DFT results

Within r2SCAN, rhombohedral Ag2MgBa in R-3m, rhombohedral is found to have a formation energy from the elements of -0.24 eV atom⁻¹. Within r2SCAN+rVV10, orthorhombic BaICl in Pnma, orthorhombic is found to have a mean Bader effective charge QB of Ba of 1.57 e, a mean Bader effective charge QB of I of -0.74 e and a mean Bader effective charge QB of Cl of -0.82 e. tetragonal Sn2Ba3 in P4_32_12, tetragonal was studied in HSE06, where its calculated minimum direct energy gap equals 0.92 eV, its calculated band-gap energy (incl. SOC) equals 0.71 eV and its calculated SOC-corrected minimum direct gap equals 0.86 eV. Within r2SCAN, hexagonal SnAlBa in P-6m2, hexagonal is found to have a Ba-5d N(EF) per eV per Ba atom of 0.71, an Al-3p N(EF) per eV per Al atom of 0.35, a Sn-5s N(EF) per eV per Sn atom of 0.022 and a Sn-5p N(EF) per eV per Sn atom of 0.18.